Simulation summary

formula & case & method & remark & impurity segregation energy with respect to the substitutional position in bulk Ru (negative = attractive) [eV] \\
\hline
fluorine at the Σ7 (0001) twist grain boundary in hexagonal close-packed ruthenium & most stable interstitial site, one solute atom per 1.33 nm² & r²SCAN & this method missed its lab check & -0.64 \\
iron at the coincidence-lattice interface of ruthenium (0001) with the titanium-terminated (111) face of TiN & substituting on the most open Ru site, one solute atom per 1.01 nm², matched at 16:13 surface cells, rotated by 13.9°, TiN strained by 0.3% and 0.3% & r²SCAN & not checked against measurements; an idealized interface, with no sites tried inside the TiN & -0.15 \\